Computed values

## Sb2TeS2 (R-3m)
optB86b-vdW results
volume per atom: 27.0 Å³ per atom